* gaseous SnF4, name: tin tetrafluoride: ωB97X-D3(BJ) Sn(center)–F(ligand) distance 1.878 angstrom, smallest F–Sn–F valence angle 109 °, maximum F–Sn–F valence angle 110 °
* gaseous SnFI2, name: fluorodiiodotin: ωB97X-D3(BJ) distance between the tin and fluorine atoms 1.926 angstrom, Sn(center)–I(ligand) distance 2.645 angstrom, ∠F–Sn–I 105 °, iodine–tin–iodine angle 112 °
* gaseous SnF2(NH2)⁺, singlet, cation of: amidodifluorotin: ωB97X-D3(BJ) (remark: a structure keeps a stray imaginary mode) Sn(center)–F(ligand) distance 1.849 angstrom, distance between the tin and nitrogen atoms 1.898 angstrom, fluorine–tin–fluorine angle 112 °, ∠F–Sn–N 124 °